Q: What does r2SCAN give for YTiPd (No. 129)?
A: The net magnetization is 0.00 μB/atom.

Q: What does r2SCAN, from the elastic constants give for Hf3GeO8 (I-42m)?
A: The polycrystalline longitudinal sound velocity is 5.65 km/s, the v_t (polycrystal) is 2.39 km/s and the elastic Debye temperature is 338 K.

Q: What does r2SCAN give for a (221)-oriented surface of L12 FePd3?
A: The surface energy γ is 1.80 J/m^2.

Task: estimate the r2SCAN result for alpha-barium pentafluoroaluminate.
Answer: bulk modulus K 46 GPa

Q: What does r2SCAN give for NaPd2Te3 (No. 166)?
A: The E_form is -0.52 eV per atom.

Task: estimate the r2SCAN result for a (211)-oriented surface of PrRh3B (No. 221).
Answer: workfunction 3.70 eV

Q: What does r2SCAN+rVV10 give for Ag2Te3 (No. 43)?
A: The hyperbolic bandwidth is 0.00 eV, the chroma is 3, the CIE L* is 77, the CIELAB a* is 1, the CIE 1976 colour parameter b* is 3 and the lowest principal plasma energy is 1.94 eV.

Task: estimate the Boltzmann equation in r2SCAN result for Cu2ZnIn2S5 (Cm).
Answer: off-diagonal share of the lattice thermal conductivity at 300 K from r2SCAN Boltzmann transport 1.65 %, κ_L,max/κ_L,min at 300 K (r2SCAN, BTE) 1.17, r2SCAN BTE phonon thermal conductivity κ_ph in the direction of poorest heat conduction at 300 K 7.56 W m⁻¹ K⁻¹, mean phonon Γ/ω at 300 K (r2SCAN BTE) 2.14 % and κ_l,avg at T = 300 K (r²SCAN) 8.08 W m⁻¹ K⁻¹

Q: What does r2SCAN's bands fitted to HSE06's (with spin-orbit coupling) give for Cu2InAlSe2S2 (No. 1)?
A: The band-gap energy of the bands employed, from HSE06 with spin-orbit coupling (SOC) is 1.76 eV.

Task: estimate the HSE06 result for La6WO12 (R-3).
Answer: κ_ph(300 K) along a from HSE06 Boltzmann transport calculations 2.82 W m⁻¹ K⁻¹, b-axis lattice thermal conductivity at 300 K (HSE06, phonon BTE) 2.82 W m⁻¹ K⁻¹, κ_L along c at 300 K (HSE06, phonon BTE) 3.35 W m⁻¹ K⁻¹, phonon mean free path at which the normalized cumulative κ_L reaches 0.5 (BTE with HSE06, T = 300 K) 24.1 nm, average lattice thermal conductivity without isotope scattering at 300 K from the Boltzmann transport equation using HSE06 3.00 W m⁻¹ K⁻¹ and τ_4ph⁻¹/τ_tot⁻¹ for heat-carrying phonons at T = 300 K (HSE06, Boltzmann equation) 6.8 %

Q: What does r2SCAN, from the optical spectrum give for Ti3Zn2Al2 (Cmmm)?
A: The Drude plasma frequency is 2.41 eV.

Task: estimate the r2SCAN result for Sc2BiSe (R-3m).
Answer: E_form -1.29 eV per atom

Q: What does HSE06 give for Cu2SiS3 (No. 36)?
A: The atomic volume is 17.9 Å^3/atom.

Q: What does r2SCAN give for Mo3Pd2N (No. 213)?
A: The G is 131 GPa and the Young's modulus is 342 GPa.

Task: estimate the HSE06 with spin-orbit coupling where it matters result for Ge2As2Se5 (P-3m1).
Answer: effective mass of electrons 0.25 mₑ

Task: estimate the r2SCAN+rVV10 result for AlTa2Se6 (No. 12).
Answer: atomic volume 23.2 Å^3/atom

Task: estimate the optB86b-vdW result for Sn2Sb2Se5 (P-3m1).
Answer: mass per unit volume 5.96 g cm⁻³ and energy above the lowest-energy combination of other phases 2 meV per atom

Q: What does r2SCAN give for a (113)-oriented surface of In11S16 (No. 115)?
A: The surface energy γ is 0.39 J/m^2.

Task: estimate the r2SCAN result for Sc4Se3S (No. 65).
Answer: mass per unit volume 4.72 g cm⁻³, energy above the lowest-energy combination of other phases 36 meV per atom, energy of cohesion 5.22 eV per atom and Fermi-level density of states 0.50 per eV per atom

Task: estimate the r2SCANh result for BaCr2O6 (No. 63).
Answer: calculated band gap E_g 2.98 eV

Task: estimate the r2SCAN result for Ca5Sb3 (P63/mcm) (remark: the magnetic order is undecided).
Answer: net magnetization 0.12 μB/atom

Task: estimate the r2SCAN result for BaAu4Al4 (No. 87).
Answer: mass per unit volume 9.03 g cm⁻³, energy above the lowest-energy combination of other phases 0 meV per atom, energy of cohesion 3.98 eV per atom and Fermi-level density of states 0.18 per eV per atom

Task: estimate the r2SCAN result for BaYAgTe3 (No. 63).
Answer: r2SCAN-BTE κ_l ∥ a at 300 K 1.71 W m⁻¹ K⁻¹, lattice thermal conductivity along the b axis at 300 K (BTE, r2SCAN) 0.82 W m⁻¹ K⁻¹, κ_L along c at 300 K (r2SCAN-BTE) 1.02 W m⁻¹ K⁻¹, κ-weighted median phonon MFP (r2SCAN, BTE, 300 K) 18.9 nm, direction-averaged phonon thermal conductivity of the isotopically pure crystal at 300 K from the Boltzmann transport equation with r2SCAN 1.19 W m⁻¹ K⁻¹ and four-phonon contribution to the total scattering rate of heat-carrying phonons at 300 K (BTE, r2SCAN) 12.8 %

Q: What does r2SCAN+rVV10 give for a (11-1)-oriented surface of SbTeSe3 (No. 11) (remark: perhaps lowered by a distortion)?
A: The surface energy γ is 0.18 J/m^2.